Computed values

[r²SCAN-L] V2Ga3 (P-1): enthalpy of formation = -0.13 eV atom⁻¹
[r²SCAN+rVV10] D019 V3Sn: enthalpy of formation = -0.09 eV atom⁻¹; vs measured: V3Sn (cubic, Pm-3n): formation enthalpy -66.9 kJ/mol (298 K)
[MACE-MPA-0 (machine-learned potential)] Ir3NiSi2 (Ibam): enthalpy of formation = -0.49 eV atom⁻¹
[r²SCAN+D3(BJ)] AlBiSe (P21/m): enthalpy of formation = -0.50 eV atom⁻¹
[HSE06+D3(BJ)] PdHBr6 (C2/m) (remark: doubtful: it includes the strain energy of another functional's geometry): enthalpy of formation = -0.26 eV atom⁻¹
[r2SCAN] Fe2ZrGe2 (I4/mmm) (remark: doubtful: it includes the strain energy of another functional's geometry): enthalpy of formation = -0.28 eV atom⁻¹
[PBEsol] PbGe11Si2 (R3m): enthalpy of formation = 0.08 eV atom⁻¹
[r2SCAN] PbZn5Se2Te4 (P3m1): enthalpy of formation = -0.56 eV atom⁻¹
[PET-MAD-S 1.6+D3(BJ) (machine-learned potential)] ZrSn2S4Se2 (Cm): enthalpy of formation = -0.94 eV atom⁻¹
[RPA@r²SCAN] Rb2CaH4 (I4/mmm) (remark: doubtful: it includes the strain energy of another functional's geometry): enthalpy of formation = -0.43 eV atom⁻¹
[rev-vdW-DF2] P2S3 (diphosphorus trisulfide) (Pnma): enthalpy of formation = -0.15 eV atom⁻¹; vs measured: P2S3 (phase not stated): formation enthalpy -19.2 kcal/mol (298 K)
[PBEsol] HfZr5O6 (P-62m): enthalpy of formation = -2.78 eV atom⁻¹
[PBEsol] Co3Ir (Immm): enthalpy of formation = 0.17 eV atom⁻¹
[PET-OMat-S (machine-learned potential)] TiTaRh5Pt (Pmm2): enthalpy of formation = -0.68 eV atom⁻¹
[optB88-vdW] Al2GeS (I-42d): enthalpy of formation = -0.58 eV atom⁻¹
[PBEsol] AlB4NP4 (R3m): enthalpy of formation = -0.15 eV atom⁻¹
[RPA@r²SCAN] Zr4B3C (Pm-3m): enthalpy of formation = -0.55 eV atom⁻¹
[PBEsol] Ni3AuIn5Sn3 (Cm): enthalpy of formation = -0.20 eV atom⁻¹
[BEEF-vdW] ScTiPt (P-62m) (remark: doubtful: it includes the strain energy of another functional's geometry): enthalpy of formation = -0.79 eV atom⁻¹
[PBEsol] CuZrF6 (copper(II) hexafluorozirconate) (I4/m): enthalpy of formation = -2.85 eV atom⁻¹
[LDA] MnFe3B4 (Pmm2): enthalpy of formation = -0.50 eV atom⁻¹
[RPA@r²SCAN] TiNiAl (P63/mmc) (remark: doubtful: it includes the strain energy of another functional's geometry): enthalpy of formation = -0.46 eV atom⁻¹
[rVV10] VTe5 (Cmcm): enthalpy of formation = -0.06 eV atom⁻¹
[BEEF-vdW] NbNiSi (Pnma): enthalpy of formation = -0.72 eV atom⁻¹
[RPA@r²SCAN] RbTl2TaSe4 (I-42m) (remark: doubtful: it includes the strain energy of another functional's geometry): enthalpy of formation = -0.87 eV atom⁻¹
[PBEsol] YGaO3 (Imma): enthalpy of formation = -2.80 eV atom⁻¹
[PBEsol] Fe3Al2B2 (Cmmm): enthalpy of formation = -0.45 eV atom⁻¹
[r2SCAN] Ni2Ge (dinickel germanide) (P-62m): enthalpy of formation = -0.25 eV atom⁻¹; vs measured: Ni2Ge (Pnma): formation enthalpy -110.1 kJ/mol
[HSE06] Mg5FeNi2O8 (P4/mmm) (remark: not the ground state): enthalpy of formation = -2.30 eV atom⁻¹
[RPA@r²SCAN] ZrTaNb (P3m1) (remark: doubtful: it includes the strain energy of another functional's geometry): enthalpy of formation = 0.09 eV atom⁻¹
[PBEsol] MnRhP (P-62m): enthalpy of formation = -0.63 eV atom⁻¹
[rev-vdW-DF2] ZrVSe4 (P2/m): enthalpy of formation = -0.98 eV atom⁻¹